Simulation summary

* wurtzite aluminium nitride in P6_3mc, zirconium-boron pair (ZrAl–BAl), net charge +1 e: r2SCAN meta-GGA (remark: such values missed their lab check) initial-state N 1s binding-energy shift from the perfect crystal (one atom 1.1 Å from the defect's centre) 0.97 eV, initial-state N 1s binding-energy shift from the perfect crystal (one atom 2.2 Å from the defect's centre) 0.91 eV, initial-state N 1s binding-energy shift from the perfect crystal (one atom 2.3 Å from the defect's centre) 0.78 eV, initial-state N 1s binding-energy shift from the perfect crystal (one atom 2.6 Å from the defect's centre, the lower in value of 2 sorts there) 0.76 eV, initial-state N 1s binding-energy shift from the perfect crystal (one atom 2.6 Å from the defect's centre, the higher in value of 2 sorts there) 0.86 eV, initial-state N 1s binding-energy shift from the perfect crystal (one atom 3.0 Å from the defect's centre) 0.75 eV